Computed values

Formula	Symmetry	Case	Method	Remark	Result
cubic CsIn	Fd3̄m, cubic	-	PBEsol	-	⟨vF⟩ 3.370 10⁵ m/s; Hill-averaged shear modulus GH 10.62 GPa; Young's modulus (Voigt–Reuss–Hill average) 26.25 GPa; c11 31.41 GPa; c12 9.13 GPa; c44 10.28 GPa
orthorhombic CaGe	Cmcm, orthorhombic	-	PBEsol	doubtful	⟨vF⟩ 3.823 10⁵ m/s; (ρλ)_avg over directions 25.16 10⁻¹⁶ Ω m²
hexagonal TaSbS₂	P6̄m2, hexagonal	-	PBE	doubtful	⟨vF⟩ 7.203 10⁵ m/s
trigonal AuPd₂In	P3̄m1, trigonal	on the lattice of AuAg2In	LDA	doubtful	⟨vF⟩ 5.792 10⁵ m/s
beta-MgPd₃	-	-	rev-vdW-DF2	doubtful	⟨vF⟩ 3.484 10⁵ m/s
beta-LiAg	Pm3̄m, cubic	-	LDA	doubtful	⟨vF⟩ 8.627 10⁵ m/s
trigonal Au₂PdIn	P3m1, trigonal	-	r²SCAN	doubtful	⟨vF⟩ 7.918 10⁵ m/s
L12 TiPd₃	Pm3̄m, cubic	on the lattice of TiZn3	PBE	-	⟨vF⟩ 2.414 10⁵ m/s